When Ga on the Zn site in wurtzite ZnO (growth conditions chosen to minimise the dopant's formation energy, chemical potentials of -0.48 eV (Ga) and 0 eV (Zn) referenced to the elements) is calculated with r2SCAN with HSE06 band edges (remark: not checked against measurements), the formation energy at the VBM for charge state +1 is -2.59 eV and the defect formation enthalpy with the Fermi energy at midgap is -1.32 eV.

When inward diffusion of S at the Si-terminated tetragonal MoSi2(112) surface (1.2 S atoms/nm², from its most stable site on the surface to that up to 2.15 Å deep) is calculated with rev-vdW-DF2 (remark: not checked against measurements; the saddle leads to a state with a displaced host atom), the ZPE-uncorrected overall barrier is 5.14 eV.

When the reaction COH* → OH* + C* on Co(0001) is calculated with rev-vdW-DF2 (remark: this method missed its lab check), the intrinsic activation energy of the surface step, from the adsorbed reactant is 1.51 eV.

When the band of the O-H stretch of OH bonded to two In (3 modes per cell) on hydroxylated bixbyite-type In<sub>2</sub>O<sub>3</sub>(111) (3.4 bridging OH nm⁻²) (computational cell 1.8 nm² in area) is calculated with GGA-PBEsol (remark: such values missed their lab check in r2SCAN+rVV10), the intensity-weighted ⟨ν̃_harm⟩ is 3702 cm-1.

When gaseous TaO(OH)3 (name: trihydroxooxotantalum) is calculated with ωB97X-D3(BJ), the Ta Hirshfeld charge is 0.89 e, the Hirshfeld atomic charge of the terminal O on the Ta centre is -0.43 e and the net Hirshfeld charge per coordinated OH group is -0.15 e.

We ran HSE06 ΔSCF on r2SCAN+rVV10 geometries on a surface Zr atom (bonded to 6 O and H; 1.3 Å below the adsorbate-free surface's top heavy atom) beside reacted B2H6 (rearranged) on hydroxylated m-ZrO<sub>2</sub>(-111) at a bridging OH coverage of 4.5 nm⁻² (surface coverage 0.75 nm⁻²) (remark: its lab check passed, but had no case like this; its calibration, in a metal, may not carry over; other products may be lower; less sure for a transition metal in a compound) and found that its Zr 3d5/2 BE (vs. E<sub>vac</sub> of the adsorbate-free surface, one-point calibration to experiment) is 186.57 eV.

We ran scalar-relativistic PBE0 on the Fe + Sb system (two neutral atoms in free space) (lowest state found, classical two-body scattering using the repulsive portion of V(R), COM collision energy) (remark: not checked against measurements) and found that its transport cross-section σ<sub>tr</sub> at E = 100 eV is 4.47 Å², its transport cross-section σ<sub>tr</sub> at E = 300 eV is 2.79 Å², its transport cross-section σ<sub>tr</sub> at E = 1000 eV is 1.48 Å² and its transport cross-section σ<sub>tr</sub> at E = 3000 eV is 0.785 Å².

We ran HSE on a Zn antisite on the Ga site paired with a Zn antisite on the Ga site in ZnGaInO<sub>4</sub> (space group P2/m) (ordered-cation model, ground-state structure for each q) (remark: the supercell may bias an open shell's anisotropy; not checked against measurements) and found that its lowest eigenvalue of the elastic dipole tensor in charge state 0 (positive for lattice expansion) is 7.4 eV, its median of the three elastic dipole tensor eigenvalues for the defect with charge 0 (positive when the crystal tends to expand) is 8.0 eV and its P<sub>1</sub> in the 0 charge state (elastic dipole principal values ordered P<sub>1</sub> ≥ P<sub>2</sub> ≥ P<sub>3</sub>, positive for dilatation of the crystal) is 9.3 eV.